Formula & Symmetry & System & Theory & Remark & Result \\
\hline
Ge₂SSe & Pmn2₁ & - & r2SCAN+rVV10 & - & V/N 22.5 Å³/atom \\
MgCdNF & P3m1 & at 1.5 GPa & DFT-PBEsol & - & calculated bandgap 0.00 eV \\
BaPb₂S₃ & P3̄m1 & - & RPBE & doubtful & mh* (harmonic average over directions) 0.274 mₑ \\
InGaSSe & - & sheet, +2% uniaxial strain along a shortest lattice vector, other dimensions held & DFT-PBE & - & electron effective mass m* 0.20 mₑ \\
PtSe & Fm3̄m & - & DFT-PBE & - & C44 12.64 GPa; VRH Poisson's ratio 0.384 \\
Y₂Sc₂AlN₅ & R3m & - & DFT-PBEsol & doubtful: the gap is so narrow that the bands may be crossed or inverted & calculated direct gap Eg,dir 0.907 eV \\
GeSi₅N₈ & I4̄ & - & DFT-PBEsol & - & lowest q = 0 optical phonon frequency ν_opt (minus sign if imaginary) 219.2 cm-1; ε∞ (isotropic average) 4.887; orientationally averaged refractive index in the long-wavelength limit 2.211; Δn (ne − no) 0.000 \\
GaBP₂ & P4̄m2 & at 1.5 GPa & DFT-r2SCAN & - & calculated bandgap 0.65 eV \\
ZrCuGa₂ & P4/nmm & - & DFT-PBEsol & - & electronic DOS in a window of about ±0.2 eV centered on the Fermi energy 0.371 states/eV per atom \\
RbNaO₈Br₂ & R3m & - & PBE+D3(BJ) & doubtful & mh* (harmonic average over directions) 3.097 mₑ \\
NaGdGa₆ & P4/mmm & - & MACE-MPA-0 (machine-learned potential) & - & lowest q = 0 optical phonon frequency ν_opt (minus sign if imaginary) 35.09 cm-1 \\
NaPb & P4/mmm & - & DFT-PBEsol & - & ρ 6.989 g/cc; average nearest-neighbour interatomic distance 3.320 Å; lattice parameter along the a axis 3.320 Å; lattice parameter c 4.961 Å; average distance from the Pb site to its 12 nearest neighbors 3.384 Å \\
LuScSi₂O₇ & C2/c & - & mBJ & - & mh* (harmonic average over directions) 2.696 mₑ \\
GeSi₉ & R3m & -1% uniaxial strain along [1-100] & Tersoff (force field) & - & V/N 20.2 Å³/atom \\
PtCu₅Al₆ & Pmmm & - & DFT-PBE & - & electronic DOS in a window of about ±0.4 eV centered on the Fermi energy 0.234 states/eV per atom \\
GaGeSiO6 & P2 & -1.5% biaxial strain in the (010) plane & DFT (LDA) & - & electronic DOS in a window of about ±0.2 eV centered on the Fermi energy 0.866 states/eV per atom; elastic strain energy 1.270 meV atom⁻¹; average in-plane stress (tensile positive) -0.720 GPa \\